Crystal	Symmetry	Functional	Volume [Å³ per atom]
Ba2OF2	P-3m1, trigonal	DFT (r2SCAN)	20.3
Ca2ScN2	P-3m1	DFT-PBEsol	17.4